## LiBaUTe3 (lithium barium uranium telluride) [Cmcm]
r²SCAN+rVV10 results
mean Bader basin volume (Li): 3.8 Å³
mean Bader basin volume (Ba): 29.2 Å³
mean Bader basin volume (U): 24.4 Å³
mean Bader basin volume (Te): 47.7 Å³

## LaRh3Si2 (lanthanum rhodium silicide) [Imma]
DFT-r2SCAN results
permittivity at 633 nm (ε1): 4.1
permittivity at 633 nm (ε2): 22

## Cu2MnAlSe4 (copper manganese aluminum selenide) [I-42m]
DFT-r2SCAN results
field gradient Vzz (Cu): 0.30 ×10²¹ V/m²
field gradient's asymmetry (Cu): 0.00
quadrupole coupling size (Cu): 1.57 MHz
highest NQR line (Cu): 0.786 MHz
field gradient Vzz (Mn): 1.24 ×10²¹ V/m²
field gradient's asymmetry (Mn): 0.00

## intermetallic Sc3Au4Al7 [C2/m]
DFT-r2SCAN results
plasma frequency: 3.53 eV
rms Fermi velocity: 5.36 ×10⁵ m/s
resistivity times mean free path: 22.5 ×10⁻¹⁶ Ω m²
lowest plasma frequency: 2.49 eV
highest plasma frequency: 4.47 eV
resistivity times mean free path along best axis: 14.2 ×10⁻¹⁶ Ω m²